Calculated properties

We ran r2SCAN+rVV10 on PaBa2As3 (C2/m) and found that its conduction-band effective mass is 0.71 mₑ.
When ZnLi2Se2 (P3m1) is calculated with r2SCAN+rVV10, the conduction-band effective mass is 0.18 mₑ.
We ran r2SCAN on Sc4Nb2C3Bi3 (C2/c) and found that its plasma frequency ω_p is 3.74 eV, its Fermi-surface rms average of v_F is 4.53 ×10⁵ m/s, its resistivity–mean free path product (ρλ) is 17.7 ×10⁻¹⁶ Ω m², its lowest Drude plasma frequency is 1.72 eV, its maximum plasma energy ħω_p is 4.49 eV and its ρ_0λ along the best axis is 12.8 ×10⁻¹⁶ Ω m².
When CaSc5Au6 (Immm) is calculated with r2SCAN, the plasma frequency ω_p is 4.39 eV, the Fermi-surface rms average of v_F is 4.90 ×10⁵ m/s, the resistivity–mean free path product (ρλ) is 13.3 ×10⁻¹⁶ Ω m², the lowest Drude plasma frequency is 3.88 eV, the maximum plasma energy ħω_p is 4.77 eV and the ρ_0λ along the best axis is 10.8 ×10⁻¹⁶ Ω m².
We ran r2SCAN+rVV10 on La3Se2S (Immm) and found that its plasma frequency ω_p is 4.95 eV, its Fermi-surface rms average of v_F is 6.55 ×10⁵ m/s, its resistivity–mean free path product (ρλ) is 14.1 ×10⁻¹⁶ Ω m², its lowest Drude plasma frequency is 4.36 eV, its maximum plasma energy ħω_p is 5.52 eV and its ρ_0λ along the best axis is 12.1 ×10⁻¹⁶ Ω m².
When Ba2Pd6SnSi (C2/m) is calculated with r2SCAN, the unscreened Drude plasma energy is 3.30 eV, the minimum Drude plasma frequency over polarization directions is 3.17 eV, the lowest bulk plasmon energy is 10.36 eV, the solar absorptance of an opaque sample is 48 %, the visible light transmittance of a 10 nm film is 27 % and the energy width ΔE of the hyperbolic window is 0.00 eV.
When SnRuSc (P4/nmm) is calculated with r2SCAN, the enthalpy of formation is -0.60 eV per atom.
We ran r2SCAN on Cu5Ge (Cmmm) and found that its unscreened Drude plasma energy is 7.78 eV, its minimum Drude plasma frequency over polarization directions is 7.44 eV, its lowest bulk plasmon energy is 17.34 eV, its plasmonic figure of merit −ε′/ε″ at 633 nm is 1.5, its solar absorptance of an opaque sample is 23 % and its visible light transmittance of a 10 nm film is 38 %.
When C12H10Cl2N2S2 (Cc) is calculated with r2SCAN+rVV10, the Pugh ratio (K/G) is 2.25, the longitudinal sound velocity v_L is 3.60 km s⁻¹, the shear-wave speed c_s is 1.90 km s⁻¹, the average speed of sound is 2.12 km s⁻¹, the T_Debye is 282 K and the minimal lattice thermal conductivity (k_min) is 0.82 W m⁻¹ K⁻¹.
When Sr2Ge3 (Cmcm) is calculated with r2SCAN, the per-atom electron population of the occupied Ge(4s) states is 1.6, the germanium 4s band centre (filled states only, Fermi level at zero) is -8.40 eV, the per-atom electron population of the occupied Ge(4p) states is 3.2 and the germanium 4p band centre (filled states only, Fermi level at zero) is -2.62 eV.
When TaIrSr2O6 (C2/m) is calculated with HSE06, the theoretical smallest direct gap is 3.16 eV, the theoretical band gap including spin-orbit coupling is 2.98 eV and the theoretical E_g^dir (with SOC) is 3.06 eV.
We ran r2SCAN+rVV10 on GaPtSrBa (R3m) and found that its per-atom electron population of the occupied Ga(4p) states is 2.6 and its gallium 4p band centre (filled states only, Fermi level at zero) is -2.39 eV.
We ran r2SCAN on Pd2YBa3O9 (P63/mmc) and found that its Ba 5d projected DOS at the Fermi level (states/eV per Ba atom) is 0.081, its Y 4d projected DOS at the Fermi level (states/eV per Y atom) is 0.027, its Pd 4d projected DOS at the Fermi level (states/eV per Pd atom) is 1.03 and its O 2p projected DOS at the Fermi level (states/eV per O atom) is 0.51.
When ordered Cu3Ga0.75Al0.25 (P4/mmm) is calculated with r2SCAN (remark: metallic, and in good metals electrons carry most of the heat), the Pugh ratio (K/G) is 3.18, the longitudinal sound velocity v_L is 4.99 km s⁻¹, the shear-wave speed c_s is 2.35 km s⁻¹, the average speed of sound is 2.64 km s⁻¹, the T_Debye is 342 K and the minimal lattice thermal conductivity (k_min) is 1.0 W m⁻¹ K⁻¹.
When Sn2Ni2Mg (Pmmn) is calculated with r2SCAN, the D(E_F) with spin-orbit interaction is 0.38 per eV per atom.
When MoCo3Ga2 (P4/mmm) is calculated with r2SCAN, the real relative permittivity (n² − k²) at 633 nm is 3.6 and the ε_2 at 633 nm is 19.